compound & case & method & result \\
\hline
first transition state in the aqueous cleavage of the Si-N bond of Si(NH2)(OH)2-NHSiH3 (a cluster model of silicon nitride) by F⁻ with NH4⁺ & 3 further explicit waters, etchant at 1 mol/L, its parts already together, associative path; at this point: Si-F forms & B3LYP-D4/C-PCM & interatomic distance r(Si-N) for the bond to the departing group 1.720 Å; modulus of the imaginary frequency ω$_{i}$ 124 cm⁻¹; incipient Si–F bond length 2.312 Å; angle of the bond being formed to the leaving-group bond 79 degrees \\
fifth intermediate in the aqueous cleavage of the Si-N bond of Si(NH2)2(OH)-NH2 (a cluster model of silicon nitride) by HF with H3PO4 & 3 further explicit waters, etchant at 1 mol/L, its parts already together, associative path; at this point: adduct & B3LYP-D4/C-PCM & interatomic distance r(Si-N) for the bond to the departing group 1.944 Å; length of the new Si-F bond 1.683 Å; new bond–leaving group bond angle 87 degrees \\